Calculated properties

Formula  Case  Method  Remark  Isotropic ⁸⁹Y hyperfine coupling a [MHz]  Axial ⁸⁹Y hyperfine coupling b (A∥ = a + 2b) [MHz]
bixbyite Y2O3  Ti on the Y site, charge +2, spin 1/2, on the Y site with 6 O at a mean 2.28 Å, about C1 symmetry, nucleus: Y with 6 O at 2.21 to 2.40 Å, 2.25 Å from the atom with the most spin  r2SCAN on HSE06 geometries  the isotropic part lacks core polarization  8.33  0.18